Computed values

## Ti₆N₂O (#162), neutral missing titanium atom, 27-atom cell, from the pure elements
OFR2 results
remark: doubtful: it includes the strain energy of another functional's geometry
E_form: 3.60 eV

## Li₂TeI₆ (#148)
PET-MAD-S 1.6+D3(BJ) (machine-learned potential) results
mean atomic volume: 34.4 Å3/atom

## Sc₂In₃GaN₆ (#8), arsenic incorporated on the nitrogen sublattice (site 6 of 6), 1 in 24
HSE06 results
remark: doubtful: it includes the strain energy of another functional's geometry
substitution energy: 3.85 eV

## AuSn₃Sb(100) surface (#14), 9.6 Å film
r2SCAN results
D(E) averaged from about 0.2 eV below to about 0.2 eV above EF: 0.463 states/eV per atom

## Hf2IrAl3 (R-3m), neutral Hf-on-Ir antisite, 24-atom cell
r2SCAN results
average outward movement of the atoms coordinating the defect site: 0.089 Å
largest atomic shift in the host crystal: 0.090 Å

## Pd₂Au₂AgCu₂(001) surface (#12), 5.9 Å film
HSEsol results
remark: doubtful
D(E) averaged from about 0.2 eV below to about 0.2 eV above EF: 0.212 states/eV per atom

## Y₃PTe₂, (10-10) film, about 11 Å thick (on the ordered crystal's own axes), with Se for the outermost Te
PBEsol results
mean NN distance: 2.786 Å
thickness d from the bottommost to the topmost atom: 9.287 Å
shortest interatomic distance between a substituted site and the remainder of the film: 2.709 Å

## CaLa (P4/nmm), (110) surface, 7.9 Å film
r2SCAN results
D(E) averaged from about 0.2 eV below to about 0.2 eV above EF: 1.368 states/eV per atom

## Pd₄Ag₃Te (#139), neutral missing palladium atom, 32-atom cell, from the pure elements
PBEsol results
E_form: 0.70 eV

## BaZnSe2 (Pnma), (001) surface, 7.6 Å film
PET-MAD-S 1.6 (machine-learned potential) results
surface energy σ: 0.60 J/m^2

## FeNiB (#62)
r2SCAN+rVV10 results
D(E) averaged from about 0.4 eV below to about 0.4 eV above EF: 0.406 states/eV per atom
spin polarisation near the Fermi level: -47.08 %
maximum atom-resolved spin moment: 2.688 Bohr magnetons

## ordered Mg₀.₄Cd₀.₆S(11-20) surface (#166), 3.8 Å film
r2SCAN results
electron affinity (EA): 3.94 eV